formula	symmetry	case	theory	result
Au5Ag	P2/m	-1.2% biaxial strain in the (001) plane	EAM (force field)	E_strain 3.207 meV atom⁻¹; average in-plane stress (tensile positive) -2.620 GPa
Fe2 Hf1 Mo1 Sb2	R3m	+1% biaxial strain in the (0001) plane	PET-OMAD-S (machine-learned potential)	volume per atom 17.4 Å³/atom
ZrWSiN	R3m	at 15 GPa	LDA	volume per atom 12.9 Å³/atom
O6 Si2 Sn1	C222	at 2.5 GPa	HSE06@PBE	calculated lowest direct bandgap 5.280 eV